DFT results

compound, space group, case, functional, remark, displacement threshold energy E_d for creating a stable defect of any kind [eV]
cubic MgO, Fm-3m, "O knock-on, coordination 6 Mg, 184-atom box, 0 K, recoil angle ≈3° to [100] and 3° to a PKA-to-neighbor bond vector, impact parameter b = 0.1 Å for Mg 2.1 Å ahead", PBEsol molecular dynamics, the same calculation in r2SCAN missed its lab check in oxides, 93.0